Formula	Symmetry	Functional	Frohlich coupling (hole)	Frohlich coupling (electron)
MgCdSe2	P-4m2	DFT-r2SCAN	1.3	0.61
BeBr₂	Ibam, no. 72	DFT-r2SCAN	2.1	0.85
RbNbTe₂	P-6m2, no. 187	DFT-r2SCAN	0.25	0.38
ottemannite Sn₂S₃	Pnma, no. 62	DFT-r2SCAN	1.4	1.4
orthorhombic Ba₂SiO₄	-	DFT-r2SCAN	9.6	3.7
LaVO4	P4/nbm	DFT-r2SCAN	4.6	2.8
B₆P	R-3m, no. 166	DFT-r2SCAN	0.054	0.046
monoclinic AlNbO4	C2/m	DFT-r2SCAN	4.3	3.1
BaErCuSe3	Cmcm	DFT-r2SCAN	1.6	1.5
Mg₂CdSeS₂	Cmc2₁, no. 36	DFT-r2SCAN	2.1	0.82
HfSe₃	P2₁/m, no. 11	DFT-r2SCAN	0.55	0.68
ordered Zr₀.₅Ti₀.₅O₂	P2/c, no. 13	DFT-r2SCAN	2.8	3.2